{"formula": "InGaZnO4 (amorphous)", "case": "In atom (with a share of the trapped electrons; neighbours O at 2.11, 2.18, 2.49 and 2.52 Å; nearest metal Ga at 2.72 Å; 3.25 Å from the defect) at interstitial H (charge -1; as a hydroxyl; nearest metals Ga at 2.6 Å, Zn at 2.6 Å, Zn at 2.7 Å, In at 3.0 Å and Ga at 3.2 Å)", "xc": "DFT (r2SCAN)", "remark": "such values missed their lab check, which had only other elements; a learned potential made the glass; it may ionize in a larger cell; metals trap two of the electrons, and in HSE06 such forms are almost never as stable as charge +1; includes a lasting rearrangement of the glass", "¹¹⁵In quadrupole coupling C_Q (eQV_zz/h) [MHz]": -371, "quadrupole asymmetry parameter η": 0.74}